First-principles data

CaLa2Pd3 in P4/mmm by r2SCAN meta-GGA -> reflectance (450 nm) 46 %, reflectance (550 nm) 52 %, reflectance (633 nm) 54 %, reflectance (650 nm) 54 %
monoclinic Ga₂Te₅ in Cc by r²SCAN+rVV10 -> mean Bader basin volume (Ga) 17.3 Å³, mean Bader basin volume (Te) 38.4 Å³
monoclinic In₂Sr₂Zn in C2/m by r2SCAN meta-GGA -> elastic constant (C44) 28.6 GPa, elastic constant (C55) 20.4 GPa, elastic constant (C66) 18.9 GPa, elastic constant (C15) -1.5 GPa, elastic constant (C25) 4.7 GPa, elastic constant (C35) 0.0 GPa
orthorhombic Au₃IrNb₁₂ in Pmmm by r2SCAN meta-GGA -> reflectance (450 nm) 65 %, reflectance (550 nm) 65 %, reflectance (633 nm) 66 %, reflectance (650 nm) 66 %
Fe2Ni5Al in I4/mmm by r2SCAN meta-GGA -> field gradient Vzz (Fe) 2.90 ×10²¹ V/m², field gradient's asymmetry (Fe) 0.00, field gradient Vzz (Al) 0.11 ×10²¹ V/m², field gradient's asymmetry (Al) 0.00, quadrupole coupling size (Al) 0.401 MHz, highest NQR line (Al) 0.120 MHz
tetragonal AuCd₂GaTe₄ in I4̄2m by r²SCAN+rVV10 shifted to the HSE06 gap -> refractive index at long wavelengths 3.09, electronic permittivity 9.56, refractive index at 589 nm 3.65, birefringence at long wavelengths 0.043, birefringence at 589 nm 0.158, onset of direct absorption at 1 per μm 1.00 eV
cubic IrRuTaZn in F4̄3m by r2SCAN meta-GGA -> electrons per atom (filled shells, Zn 3d) 9.9, band centre from the Fermi level (filled shells, Zn 3d) -7.78 eV
monoclinic Ca₄Ga₂Ge₅ in P2/m by r2SCAN meta-GGA -> mean Bader charge (Ca) 1.39 e, mean Bader charge (Ga) -0.48 e, mean Bader charge (Ge) -0.92 e
CuAu-I ordered InGaAs2 in P-4m2 by r²SCAN+rVV10 -> quadrupole coupling size (Ga) 5.51 MHz, highest NQR line (Ga) 2.76 MHz, field gradient Vzz (As) -3.22 ×10²¹ V/m², field gradient's asymmetry (As) 0.66, quadrupole coupling size (As) 24.2 MHz, highest NQR line (As) 13.0 MHz
cubic AgCeCl₆Fr₂ in Fm3̄m by r²SCAN+U shifted to the HSE06 gap -> refractive index at long wavelengths 1.67, electronic permittivity 2.78, refractive index at 589 nm 1.69, Abbe number 56, onset of direct absorption at 1 per μm 5.90 eV, calculated onset above band gap 1.19 eV
triclinic CuGe₂O₇Rb₄ in P1̄ by r²SCAN+U -> mean Bader charge (Rb) 0.86 e, mean Bader charge (Cu) 1.06 e, mean Bader charge (Ge) 2.38 e, mean Bader charge (O) -1.32 e
monoclinic MgN₄Sc₂Ta in P2/m by r2SCAN meta-GGA -> quadrupole coupling size (Ta) 1173 MHz, highest NQR line (Ta) 250 MHz